DFT results

RbAgGeF6 in F-43m
functional: HSE06
formation energy: -2.4 eV per atom